Simulation summary

r2SCAN gives FeRu$_6$P$_4$ (space group P$\bar{6}$m2) a magnetization M of 0.00 μB/atom.

r²SCAN+U gives NiGa2O4 (space group Cm) a magnetization M of 0.00 μB/atom.

r2SCAN gives GdYScSbO$_7$ (space group Imma) a magnetization M of 0.00 μB/atom.

r²SCAN+U gives Ba3Bi2FeO9 (space group P-3m1) a magnetization M of 0.00 μB/atom.

r2SCAN gives KCoCrSe$_3$ (space group P2$_1$/m) a magnetization M of 0.00 μB/atom.

r2SCAN gives CaLa$_5$Mg$_6$ (space group Cmmm) a magnetization M of 0.03 μB/atom.

r²SCAN+rVV10 predicts that C24H32N10NiO10 (space group P-1) has a magnetization M of 0.03 μB/atom.

r²SCAN+rVV10 gives C$_{20}$H$_{16}$Br$_2$CuN$_8$O$_8$ (space group P$\bar{1}$) a magnetization M of 0.02 μB/atom.